Simulation summary

HSE predicts that yttrium at the aluminum position next to yttrium at the aluminum position (YAl–YAl) in alpha-Al2O3 (charge +1, spin 1/2, about C1 symmetry, nucleus: Y with 9 O at 2.03 to 2.88 Å, part of the defect, 2.51 Å from the atom with the most spin) (remark: the isotropic part lacks core polarization) has a principal ⁸⁹Y hyperfine value (smallest in size) of 5.61 MHz, a principal ⁸⁹Y hyperfine value (middle in size) of 8.30 MHz and a principal ⁸⁹Y hyperfine value (largest in size) of 8.49 MHz.
rev-vdW-DF2 predicts that the reaction Sc(Me-amd)3* → Sc(CH3NC(CH3)NCH2)(Me-amd)2* + H* on Al/Sc-terminated Al3Sc(111) precovered with 6.9 H per nm² (2.03 nm² cell, Me-amd: N,N'-dimethylacetamidinate) (remark: the layer rearranges into a higher form than its reference, and a lower one may exist; the search may have missed a lower arrangement of the layer) has a C-H distance in the transition state (breaking bond) of 1.75 Å, a magnitude of the transition state's imaginary frequency (rigid slab) of 685 cm-1, a net Bader charge on the adsorbate in the transition state of -1.37 e and a zero-point correction to the forward barrier of -0.22 eV.
r²SCAN predicts that GaN with dual cation substitution by Ca (4.17%) and Sn (4.17%) in the layered-hexagonal (h-BN-type) phase, layers held planar (stress-free, one quasi-random Ga44Ca2Sn2N48 cell) (remark: not checked against measurements) has an energy relative to the wurtzite phase of 447.8 meV per formula unit.
GGA-PBEsol gives the band of the Si-O stretch of OH bonded to Si (mixed with the motion of the slab's own bonds; the lower in wavenumber of 2 such; one mode per cell) at the reacting site before the step O-HfCl3* + HCOOH → O-HfCl2(O2CH)* + HCl (earlier: HfCl4 binds at O-H and loses Cl as HCl) on hydroxylated α-cristobalite SiO2(101) (single silanols, 4.9 OH/nm²) (1.6 nm² cell) a mean length of the stretching bonds of 1.643 Å.
r²SCAN molecular dynamics gives the recoil ejection of H3O from the surface of amorphous HfO2 with 6.7 OH per nm², then modified (added HCl: 6.7 per nm²) (kick along the outward normal to the group H3O as a whole, which has no covalent bonds to the surface and whose O lies 0.41 Å below the highest atom, 1.19 nm² cell at 0 K, one trajectory after a recoil of 3.361 eV, the departing fragment being the kicked atoms with any ligands that hung on them, less any that have broken away) (remark: may be off, as the trajectory didn't conserve energy well; a learned potential made the glass) a greatest force pulling the departing fragment back of 5.17 eV/Å and a rise of the departing fragment at the greatest force of 3.95 Å.
harmonic transition-state theory on optB88-vdW//rev-vdW-DF2 predicts that the reaction (CH3)2NNH2* → N(CH3)2* + NH2* on Ru(0001) precovered with 1.3 dmpd per nm² (1.59 nm² cell, dmpd: 2,4-dimethylpentadienyl) (remark: the same calculation in rev-vdW-DF2 missed its lab check on clean surfaces' barriers; may be too fast, as any rise to the separated fragments isn't counted) has a log10 of the forward rate constant in s⁻¹ (200 °C) of 8.9, a log10 of the forward rate constant in s⁻¹ (300 °C) of 9.6 and a log10 of the forward rate constant in s⁻¹ (400 °C) of 10.2.
rev-vdW-DF2//r²SCAN+rVV10 predicts that the ligand transfer F* + NbCl5 → Cl* + NbFCl4, which hands Cl to a top Zn atom (originally bonded to 5 F) on ZnF2(110) (1.65 nm² cell) (remark: not checked against measurements) has an energy of the most strongly bound state found (relative to the separated reactants) of -1.60 eV.
HISS gives near-interfacial V_N (Cl added) in Si3N4/Si(001) (0.1 Å into the Si from interface 1) (remark: one site in one model; not checked against measurements) a binding energy (positive if bound) relative to a free Cl atom (charge +1 before and after) of 3.52 eV, a binding energy (positive if bound) relative to a free Cl atom (charge -1 before and after) of 2.58 eV and a binding energy (positive if bound) relative to a free Cl atom (Fermi level at the VBM of Si) of 3.96 eV.